First-principles data

Ir_W in hP12-WB2 (1 of 16 replaced) was studied in DFT-LDA, where its N(E) within ~0.4 eV of EF equals 0.277 states/eV per atom. Within r2SCAN+D3(BJ), the orthorhombic HfSn2SiO8 (010) surface (No. 71) (thickness t = 9.8 Å) is found to have a surface energy σ of 1.36 J/m2. monoclinic Ga2AlAsTe2S (No. 8) was studied in MGGAC, where its mh* (harmonic average over directions) equals 0.491 m0. Within r2SCAN-L, As_Se (site 2 of 5) in trigonal TaSn4Se10 (No. 164) (1 of 30 replaced) is found to have a N(E) within ~0.4 eV of EF of 0.268 states/eV per atom.